DFT results

C30H22Co2N4O10 in P-1 by r²SCAN+rVV10 -> calculated lowest direct bandgap 1.41 eV
C21H15ClO in Cc by hybrid DFT (HSE06) -> calculated lowest direct bandgap 2.92 eV, calculated band gap with SOC 2.89 eV